Calculated properties

[DFT (PBEsol)] MnCo₃ (space group R3̄m, no. 166): volume per atom = 10.9 A^3/atom
[DFT (PBE)] SnSi₃ (space group R3m, no. 160), -3% [0001] uniaxial strain: energy relative to the unstrained structure = 9.598 meV per atom, tension-positive uniaxial stress = -4.243 GPa